{"formula": "ordered In0.5Ga0.5S0.5Se0.5", "sg": "R3m, rhombohedral", "case": "sheet, 2L", "xc": "PBE+D3(BJ)", "cleaving energy [J/m2]": 0.3}
{"formula": "Sb2SeTe2", "sg": "R3m, rhombohedral", "case": "sheet, 1-layer-thick film", "xc": "r²SCAN+D3(BJ)", "cleaving energy [J/m2]": 0.4}
{"formula": "In6Te2Se3S", "sg": "Cm, monoclinic", "case": "sheet, 2L", "xc": "PET-OMAD-S+D3(BJ) (machine-learned potential)", "cleaving energy [J/m2]": 0.5}
{"formula": "BiScSe2Te", "sg": "R3m, rhombohedral", "case": "sheet, 1-layer-thick film", "xc": "PBE+D3(BJ)", "cleaving energy [J/m2]": 0.5}
{"formula": "TlGaSeTe", "sg": "R3m", "case": "sheet, 1 layer", "xc": "PBE+D3", "remark": "doubtful: it includes the strain energy of another functional's geometry", "cleaving energy [J/m2]": 0.3}
{"formula": "ordered SnS0.5Se1.5", "sg": "P2_1/m, monoclinic", "case": "sheet, 3L", "xc": "PET-OMAD-S+D3(BJ) (machine-learned potential)", "cleaving energy [J/m2]": 0.6}
{"formula": "W2MoS6", "sg": "Cm, monoclinic", "case": "sheet, 2L", "xc": "MACE-MPA-0+D3(BJ) (machine-learned potential)", "cleaving energy [J/m2]": 0.5}
{"formula": "ordered Zr0.5Ti0.5Se2", "sg": "P2/m, monoclinic", "case": "sheet, 2L", "xc": "PBE+D3(BJ)", "cleaving energy [J/m2]": 0.5}
{"formula": "BN", "sg": "P-6m2, hexagonal", "case": "sheet, 3L", "xc": "LDA", "cleaving energy [J/m2]": 0.2}
{"formula": "tolbachite (CuCl2)", "sg": "C2/m, monoclinic", "case": "sheet, 3L", "xc": "PBE+D3(BJ)", "cleaving energy [J/m2]": 0.2}
{"formula": "Sb2SSeTe", "sg": "P2_1/m, monoclinic", "case": "sheet, 1-layer-thick film", "xc": "MACE-MPA-0+D3(BJ) (machine-learned potential)", "cleaving energy [J/m2]": 0.4}
{"formula": "rhombohedral graphite (C)", "sg": "R-3m, rhombohedral", "case": "sheet, 3L", "xc": "LDA", "cleaving energy [J/m2]": 0.1}
{"formula": "BiTeI", "sg": "P3m1, trigonal", "case": "sheet, 1-layer-thick film", "xc": "PBE+D3(BJ)", "cleaving energy [J/m2]": 0.3}
{"formula": "orthorhombic GeSe", "case": "sheet, 3L", "xc": "LDA", "cleaving energy [J/m2]": 0.4}
{"formula": "ordered CdI1.5Cl0.5", "sg": "R-3m, rhombohedral", "case": "sheet, 3L", "xc": "r²SCAN+D3(BJ)", "cleaving energy [J/m2]": 0.2}
{"formula": "MoVS4", "sg": "Pmma, orthorhombic", "case": "sheet, 2L", "xc": "PBE+D3(BJ)", "cleaving energy [J/m2]": 0.6}
{"formula": "tetradymite-type Bi2Se2Te", "case": "sheet, 1-layer-thick film", "xc": "MACE-MPA-0+D3(BJ) (machine-learned potential)", "cleaving energy [J/m2]": 0.4}
{"formula": "VSnSe4", "sg": "C2/m, monoclinic", "case": "sheet, 2L", "xc": "PBE+D3(BJ)", "cleaving energy [J/m2]": 0.5}
{"formula": "2H-NbS2", "case": "sheet, 1-layer-thick film", "xc": "optB88-vdW", "cleaving energy [J/m2]": 0.5}
{"formula": "WSeTe", "sg": "P-3m1, trigonal", "case": "sheet, 1-layer-thick film", "xc": "PBE+D3(BJ)", "cleaving energy [J/m2]": 0.6}
{"formula": "SnSb2Te4", "sg": "R-3m, rhombohedral", "case": "sheet, 2L", "xc": "rev-vdW-DF2", "cleaving energy [J/m2]": 0.4}
{"formula": "ordered Mo0.75W0.25SSe", "sg": "R3m, rhombohedral", "case": "sheet, 1-layer-thick film", "xc": "MACE-MPA-0+D3(BJ) (machine-learned potential)", "cleaving energy [J/m2]": 0.5}
{"formula": "BAs", "sg": "P3m1, trigonal", "case": "sheet, 4L", "xc": "rev-vdW-DF2", "cleaving energy [J/m2]": 0.3}
{"formula": "β-GaSe", "case": "sheet, 1-layer-thick film", "xc": "PBE+D3(BJ)", "cleaving energy [J/m2]": 0.3}